1. trigonal LaSnSbO6 (space group No. 149), (11-20) face, 5.3 Å film: r2SCAN surface energy σ 1.29 J m⁻²
2. tetragonal Ti5S4 (space group No. 87), (110) face, 13.2 Å film: HSE06 (remark: doubtful: it includes the strain energy of another functional's geometry) surface energy σ 0.64 J m⁻²
3. monoclinic Ag6ZnGa5 (space group No. 12), (010) face, 13.1 Å film: PBEsol surface energy σ 0.85 J m⁻²
4. hexagonal Sr2RuGa3 (space group No. 194), (10-10) face, 5.0 Å film: PBEsol surface energy σ 0.74 J m⁻²
5. orthorhombic Sc2NiAs (space group No. 38), (010) face, 9.1 Å film: MACE-MPA-0 (machine-learned potential) surface energy σ 1.43 J m⁻²
6. SrPt4Ga2 (space group P42/mnm), (001) surface, 8.0 Å film: HSE06 (remark: doubtful: it includes the strain energy of another functional's geometry) surface energy σ 1.46 J m⁻²
7. tetragonal PrCu9Cd2 (space group No. 127), (100) face, 8.3 Å film: PET-OMat-S (machine-learned potential) surface energy σ 1.33 J m⁻²
8. tetragonal HfPdCu (space group No. 107), (110) face, 7.1 Å film: PBEsol surface energy σ 1.76 J m⁻²
9. trigonal Ir2Cu3Al3 (space group No. 156), (11-20) face, 8.3 Å film: PBEsol surface energy σ 1.75 J m⁻²
10. tetragonal BaAlGeF (space group No. 129), (101) face, 3.9 Å film: PBEsol surface energy σ 0.67 J m⁻²
11. AlBN2 (space group R3m), (11-20) surface, 8.5 Å film: vdW-DF-cx (remark: doubtful: it includes the strain energy of another functional's geometry) surface energy σ 1.82 J m⁻²
12. trigonal Co5Pd (space group No. 164), (10-10) face, 8.8 Å film: HISS (remark: doubtful: it includes the strain energy of another functional's geometry) surface energy σ 1.62 J m⁻²